Compound  Symmetry  Case  Functional  Result  measured
NbMoWAl  P4/mmm  1 + 1 superlattice  r2SCAN+SOC  electronic DOS in a window of about ±0.4 eV centered on the Fermi energy 0.775 states/eV per atom  -
Fe1 Ga1 Mn1 Ni4 Si1  No. 99  SL with (m, n) = (2, 2)  DFT-PBEsol  density 8.248 g/cc; mean nearest-neighbour distance 2.467 Å; lattice constant a 3.640 Å; length of lattice vector c 13.47 Å; average distance d_avg from Ga to the 12 nearest atoms 2.530 Å; average distance d_avg from Si to the 12 nearest atoms 2.493 Å  -
YZrCoNiAl  Pmm2  1 + 1 superlattice  DFT-r2SCAN  density 6.293 g/cc; mean nearest-neighbour distance 2.561 Å; lattice constant a 4.109 Å; b lattice parameter 5.301 Å; length of lattice vector c 7.868 Å; average distance d_avg from Co to the 10 nearest atoms 2.717 Å  -
chalcopyrite magnesium silicon phosphide  No. 122  -  DFT-PBEsol  formation energy -0.4 eV atom⁻¹  -
Cr3Si  Pm-3n  -  DFT-PBEsol  electronic DOS in a window of about ±0.4 eV centered on the Fermi energy 0.679 states/eV per atom  -
Nb3 Ru2 V3  No. 38  SL with (m, n) = (1, 1)  PET-OMAD-S (machine-learned potential)  isotropic shear modulus μ (Hill approximation) 72.16 GPa; modulus of elasticity (Hill average) 193.4 GPa; frequency of the highest optical mode at Γ in the computed cell 277.1 cm-1; Poisson's ratio ν_H in the Hill approximation 0.340; polycrystalline longitudinal elastic wave velocity v_l 5.775 km s⁻¹; transverse sound velocity v_t of the polycrystalline aggregate 2.842 km s⁻¹  -
Cr1 Mg1 N2  No. 194  -  DFT-r2SCAN  density 5.056 g/cc; mean nearest-neighbour distance 2.027 Å; lattice constant a 2.783 Å; length of lattice vector c 10.21 Å; average distance d_avg from Cr to the 6 nearest atoms 2.000 Å  -
Al1 Hf1 In1 Ti1  No. 99  -  PBEsol+DMFT  largest long-lived d-shell local moment in the paramagnetic state 0.371 μ_B; maximum instantaneous local moment of a d shell 1.673 μ_B; m*/m_band 1.229  -
GaPO4  I-4  -  DSH  absorption edge at α = 10 μm⁻¹ 11.03 eV; power reflection coefficient at 589 nm 3.103 %; 589 nm refractive index 1.428; imaginary refractive index (589 nm) 0.000; 193 nm refractive index 1.484; imaginary refractive index (193 nm) 0.000  GaPO4 (cristobalite type): refractive index = 1.56 (at 589 nm)
MgSiAsP  P-4  2 + 2 superlattice  r2SCAN+D4  directional harmonic mean hole mass ⟨1/m_h*⟩⁻¹ 0.322 m_e  -
Bi1 Ca1 O4 Sb1  No. 12  SL with (m, n) = (2, 2)  DFT-r2SCAN  median optical transition energy 6.731 eV  -
Mg2 N4 Si1 Sn1  No. 8  SL with (m, n) = (1, 1)  AK13  ε_∞ (isotropic average) 4.583; directionally averaged long-wavelength refractive index 2.141  -